First-principles data

Formula	Space group	Case	Method	Remark	IP [eV]	measured
SnGeSe2	Pmc21	sheet, 2 layers	HSE06@PBE	doubtful	5.01	-
hexagonal InGaSSe	No. 186	2D sheet, 4 layers thick	RPBE+D3	doubtful	5.49	-
tetragonal ScYN2	No. 123	(110) slab, slab thickness = 7.0 Å	PBE	-	3.09	-
In2SbI	-	sheet	revTPSS	doubtful	4.71	-
PtS	P42/mmc	(101) surface, 12.2 Å film	RPBE	-	5.31	-
Ge4SeS3	-	sheet	PBE	-	4.24	-
1T-HfSe2	No. 164	2D sheet, 3 layers thick	r2SCAN+rVV10	-	5.88	-
tetragonal Sc3Ga2N5	No. 139	(110) slab, slab thickness = 8.8 Å	PBEsol	-	3.95	-
tetragonal LaOCl	No. 129	(100) slab, slab thickness = 6.1 Å	PBE	-	5.11	-
alpha-cristobalite SiO2	-	(100) slab, slab thickness = 5.0 Å	PBE	-	8.52	SiO2 (amorphous): ionisation energy = 9.4 eV
MgZn2S3	Cm	(010) surface, 5.7 Å film	SCAN	-	6.01	-
monoclinic W3S5Te	No. 8	2D sheet, 1L	HSE06@PBE	doubtful	5.20	-
orthorhombic Ga2Al3P2As3	No. 44	(100) slab, slab thickness = 8.0 Å	PBEsol+D3(BJ)	-	5.39	-
rhombohedral InSbSTe2	No. 160	2D sheet, 2 layers thick	PBEsol+D3(BJ)	doubtful	5.55	-
rock-salt ZnO	-	(110) slab, slab thickness = 6.1 Å	PBE	-	5.24	ZnO (P63mc): ionisation energy = 7.92 eV
1T-PtSe2	No. 164	2D sheet, 1L	PBE	-	5.59	-
3C-SiC	F-43m	(110) surface, 7.7 Å film, hydrogen-capped	PBE	-	5.16	-
tetragonal PbSnO2	No. 129	2D sheet, 2 layers thick	PBE+D3(BJ)	-	5.25	-
α-NaS	P-62m	(10-10) surface, 11.1 Å film	HSE06@PBE	-	4.45	-
CrI2Cl	-	sheet	PBE	-	5.89	-
In2NP	P3m1	(11-20) surface, 7.6 Å film	PBE+D3(BJ)	-	5.24	-
monoclinic Zr3S4Se2	No. 12	2D sheet, 1L	PBE+D3(BJ)	-	5.93	-
rock-salt LiCl	No. 225	(110) slab, slab thickness = 14.3 Å	r²SCAN	-	7.04	-
WMoSe3Te	C2/m	sheet, 2 layers	r²SCAN	-	4.72	-